Calculated properties

According to rev-vdW-DF2, N2H4 adsorbed on a (111) iridium surface already carrying 1.9 ethylcyclopentadienyl ligands per square nanometer (1.61 nm² cell) has a shortest bond from adsorbate N to surface Ir of 2.14 Å, a longest N-H bond length within the adsorbate of 1.04 Å and a N-N bond length within the adsorbate of 1.45 Å.